Simulation summary

According to r2SCAN, an oxygen–arsenic defect pair (O_i–As_Si) in 4H-silicon carbide (polytype 4H, defect charge -1, Si position with 4-fold C coordination at 1.88-1.89 Å) (remark: such values missed their lab check) has an initial-state contribution to the Si 2p XPS binding-energy shift from the pristine crystal, averaged over 2 atoms 4.4 Å from the defect centre of -0.62 eV and an initial-state C 1s BE shift vs. pristine bulk (one atom, 4.9 Å from defect center) of -0.64 eV.

According to LAK on r2SCAN geometries, an O atom (bonded to 4 In; 2.58 Å from the defect) at an O vacancy holding two H (charge +2; as one H on metal and a hydroxyl; the missing O was bonded to 4 In; nearest metals In at 2.0 Å, In at 2.3 Å, In at 2.4 Å, In at 3.0 Å and In at 3.7 Å) in am-In2O3 (remark: such values missed their lab check; a learned potential made the glass) has a C_Q (e²qQ/h) of ¹⁷O of -2.02 MHz.